Computed values

Mn2NbMoO6 (R3, No. 146) was studied in r2SCAN+U, where its formation energy equals -2.36 eV/atom.
Sr2UTe3 (C2/m, No. 12) was studied in PBE, where its formation energy equals -1.22 eV/atom.
Within r2SCAN+U, Co2F7 (P-1) is found to have a formation energy of -1.84 eV/atom.
Within r²SCAN, CsNaMgI4 (I-4, No. 82) is found to have a formation energy of -1.45 eV/atom.
Cs3LuBr6 (R-3c, No. 167) was studied in PBE, where its formation energy equals -1.88 eV/atom.
Within r²SCAN, Zr4Rh (I4/m, No. 87) is found to have a formation energy of -0.34 eV/atom.
Within r2SCAN+rVV10, Cs4MnS4 (Immm) is found to have a formation energy of -1.15 eV/atom.
VReCl6 (P-1, No. 2) was studied in r2SCAN+U+rVV10, where its formation energy equals -1.10 eV/atom.
Within r²SCAN, Sr2AuAs (Fm-3m, No. 225) is found to have a formation energy of -1.11 eV/atom.
Within r²SCAN, YMg2Ga (Cmcm, No. 63) is found to have a formation energy of -0.37 eV/atom.
Within r2SCAN+rVV10, RbMn2Zn2As3 (P-4m2) is found to have a formation energy of -0.47 eV/atom.
Within r²SCAN, LaZnNTe (P4/nmm) is found to have a formation energy of -0.89 eV/atom.
ordered Cs0.5Na0.5Au (P4/mmm, No. 123) was studied in r²SCAN, where its formation energy equals -0.28 eV/atom.
Within HSE06, Ba2ZnF6 (Fm-3m, No. 225) is found to have a formation energy of -3.44 eV/atom.
Within r²SCAN, Ba3MnFe2O9 (P-6m2, No. 187) is found to have a formation energy of -2.37 eV/atom.
Co5S4Br2 (P-4m2) was studied in r2SCAN+rVV10, where its formation energy equals -0.52 eV/atom.